Computed values

Crystal, Space group, Theory, Result
CuPdS2, Pmna, r²SCAN, maximum ρλ over the transport axes 39.3 ×10⁻¹⁶ Ω m²
C14H12BrNO, P-1, r2SCAN+rVV10, nearest-neighbour H–N distance 1.01 Å; nearest-neighbour C–H distance 1.08 Å; nearest-neighbour C–O distance 1.23 Å; nearest-neighbour C–N distance 1.36 Å; nearest-neighbour C–C distance 1.38 Å; nearest-neighbour C–Br distance 1.90 Å
beta-Rb2CO3, "Pnma, orthorhombic", r2SCAN shifted to the HSE06 gap, photon energy at which the direct absorption coefficient reaches 1 μm⁻¹ 6.59 eV; computed absorption threshold measured from the band-gap energy 1.56 eV; photon energy at which the direct absorption coefficient reaches 10 μm⁻¹ 7.80 eV; direct absorption coefficient at 589 nm 0.00 per μm; ideal solar cell efficiency for a 0.5 μm thick absorber with direct absorption only 0.0 %
Co5Y12Sb, "Immm, orthorhombic", r²SCAN, Y 4d PDOS at EF (states/eV/Y atom) 0.49; Co 3d PDOS at EF (states/eV/Co atom) 0.41; Sb 5s PDOS at EF (states/eV/Sb atom) 0.011; Sb 5p PDOS at EF (states/eV/Sb atom) 0.13
Al3RhFe2, "P4/mmm, tetragonal", r²SCAN, average volume per atom 12.8 Å^3/atom
Tc2CuO8, "P-1, triclinic", r2SCAN+rVV10 shifted to the HSE06 gap, long-wavelength index of refraction 2.08; optical dielectric constant 4.32; refractive index n (λ = 589 nm) 2.14; birefringence Δn at long wavelengths 0.073; birefringence at a wavelength of 589 nm 0.094; V-number 26
ZnRbPO4, "P2_1, monoclinic", r²SCAN, average volume per atom 15.3 Å^3/atom
Cs3K2HgF9, P-3m1, r2SCAN shifted to the HSE06 gap, computed absorption threshold measured from the band-gap energy 0.03 eV; photon energy at which the direct absorption coefficient reaches 10 μm⁻¹ 1.15 eV; direct absorption coefficient at 589 nm 0.00 per μm; ideal solar cell efficiency for a 0.5 μm thick absorber with direct absorption only 18.0 %
Zn3MgO4, "Pmn2_1, orthorhombic", r²SCAN, electron effective mass along c 0.27 m0; electron m* (∥ a) 0.27 m0; effective mass of electrons along the crystallographic b axis 0.27 m0
MnSe3O9, Cc, r2SCAN+U, ΔE to next VB (same spin) 0.03 eV
C16H20F12O4, "P-1, triclinic", r2SCAN+rVV10, average volume per atom 9.0 Å^3/atom
Au3Ag5, "I-4m2, tetragonal", r²SCAN, unscreened plasma energy of the conduction electrons 8.00 eV; minimum unscreened plasma energy over polarizations 7.87 eV; −ε′/ε″ (633 nm) 7.7; total solar absorptance of an opaque surface 14 %; visible light transmittance of a 10 nm film 62 %; spectral extent of optical hyperbolicity 0.00 eV
Au6SrGe2, "P4/mmm, tetragonal", r²SCAN, unscreened plasma energy of the conduction electrons 5.34 eV; minimum unscreened plasma energy over polarizations 4.99 eV; lowest bulk plasmon energy 11.44 eV; −ε′/ε″ (633 nm) 0.27; total solar absorptance of an opaque surface 36 %; visible light transmittance of a 10 nm film 22 %
RuLa3Te2, "I4/mmm, tetragonal", r2SCAN+rVV10, average volume per atom 31.6 Å^3/atom
Ca3Pd2Ag2, Cmmm, r²SCAN, "lightness in the CIE L*a*b* color space 78; CIE 1976 a* coordinate 0.00; CIELAB b* (+ yellow, − blue) 9; C*ab 9"
GaIr, "C2/m, monoclinic", r²SCAN, average QTAIM charge of Ir -0.78 e; average QTAIM charge of Ga 0.78 e
PdCr4V5, "P4/mmm, tetragonal", r²SCAN, "V 3d electron count per atom (filled states) 3.9; vanadium 3d band centre (filled states only, Fermi level at zero) -1.68 eV; Cr 3d electron count per atom (filled states) 5.2; chromium 3d band centre (filled states only, Fermi level at zero) -1.71 eV; Pd 4d electron count per atom (filled states) 9.2; palladium 4d band centre (filled states only, Fermi level at zero) -4.08 eV"
AlNi2La2, "C2/c, monoclinic", r²SCAN, average QTAIM charge of La 1.15 e; average QTAIM charge of Ni -1.24 e; average QTAIM charge of Al 0.20 e
SiSCl, "P-1, triclinic", r2SCAN+rVV10, Vzz(Si) -3.59 ×10²¹ V/m²; ηQ(Si) 0.20; Vzz(S) -12.6 ×10²¹ V/m²; ηQ(S) 0.51; S NQCC (absolute value) 21.1 MHz; highest zero-field quadrupole resonance frequency of the S nuclei 11.0 MHz
Mn5Pd10In4Sb, R-3m, r²SCAN, magnetic polarization J 0.79 T; spin polarization at the Fermi level -16 %
CrNa2Cl6, "P2_1/c, monoclinic", r2SCAN+U, enthalpy of formation -1.48 eV per atom
In2Au5Cu, "Pbam, orthorhombic", r²SCAN, average interband ε₂ between 800 and 2500 nm 36
RbAs4F13, "I-4, tetragonal", r²SCAN, Rb 4p electron count per atom (filled states) 6.0; band center ε_4p − E_VBM of occupied Rb states -7.52 eV; As 4s electron count per atom (filled states) 1.6; band center ε_4s − E_VBM of occupied As states -5.96 eV; As 4p electron count per atom (filled states) 1.3; band center ε_4p − E_VBM of occupied As states -3.73 eV
Li2TlCO7P, "P2_1/m, monoclinic", r²SCAN, average Bader volume of Li 3.6 Å³; average Bader volume of Tl 15.8 Å³; average Bader volume of C 3.5 Å³; average Bader volume of P 2.8 Å³; average Bader volume of O 16.5 Å³